[r²SCAN] tetragonal NbAlSrBaO₆ in I4/mmm (remark: doubtful: the cell and its end members may not have kept one structure): ΔE_mix vs. P4/mmm Sr₂AlNbO₆ and P4/mmm Ba₂AlNbO₆ = 6.400 meV per atom